Simulation summary

monoclinic TbHoNCl3 (No. 12) / HSE06 hybrid DFT (remark: 4f levels left out) / calculated direct gap E_g^dir: 3.80 eV